At the r2SCAN+U level, GeMo7Si16O48 in P2, No. 3 (remark: the magnetic order is undecided) shows a net magnetization of 0.1 μB per atom.
According to r2SCAN+rVV10, the (010) face of potassium gallium antimonide (K3GaSb2) in Ibam, No. 72 has an E_vac − E_VBM of 2.7 eV.
At the DD-r2SCANH with spin-orbit coupling level, NaAgAl2(CO3)2(OH)4 in C2/m shows a calculated band gap of 7.4 eV.
According to r2SCAN, samarium rhodium boride (SmRh4B4) in P4_2/nmc, No. 137 has an average volume per atom of 12 Å^3/atom.
At the a learned potential, on a structure that the potential relaxed and DFT didn't level, Si2H2S3 in Pmmn, No. 59 shows a MLIP-relaxed volume (no DFT relaxation) of 20.92 Å^3/atom, a MLIP formation energy (MLIP-relaxed structure, no DFT relaxation) of -0.489 eV/atom and an energy relative to competing phases from a machine-learning potential, on a geometry optimized with the potential but not with DFT of 39 meV per atom.
At the r2SCAN level, intermetallic Pd4AuIn in C2/m, No. 12 shows a bulk elastic modulus of 164 GPa.
At the r2SCAN level, vanadium oxide (V28O43) in P2, No. 3 shows a ΔEf of -2.6 eV/atom.
According to r2SCAN, the (001) surface of TiV5W3Ag in Cmme has a surface formation energy of 0.9 J/m2.
According to r2SCAN, the (10-4) surface of GdGa18B5N24 in P1 has a surface formation energy of 1.6 J/m2.
According to a fit to the RPA's screening (on r2SCAN's bands), Zn3BeO4 in I-42m has an inverse screening radius of 1.45 Å⁻¹.
According to r2SCAN, titanium nitride (Ti3N4) in R-3m, No. 166 has a modulus of elasticity in shear of 83 GPa and an E-modulus of 219 GPa.
At the r2SCAN level, intermetallic Ni13Ir3 in Amm2, No. 38 shows an average volume per atom of 11 Å^3/atom.